(10-14) MnCl2, top Mn atom (originally bonded to 5 Cl) carrying 1 NMe2 (the surface has 1 Cl fewer), 1.58 nm² cell; r²SCAN+rVV10; Bader charge on Mn: 1.40 e; summed ligand Bader charge: -0.59 e; Δz of the Mn atom (positive outward): 0.14 Å; minimum Mn-surface bond length: 2.46 Å; CN of Mn to the surface (remaining bonds, excluding ligands): 4
cubic ordered In0.75Al0.25As [P-43m, cubic], Mn substitutional on Al, an ordered alloy; r²SCAN+rVV10; Bader charge on Mn for defect charge state q = 0: 0.95 e; Bader charge on Mn for defect charge state q = -1: 0.95 e